Simulation summary

crystal, space group, case, method, surface energy [J/m2]
iron germanide Fe₁₃Ge₃, Pm-3m, (100) face, DFT-r2SCAN, 1.86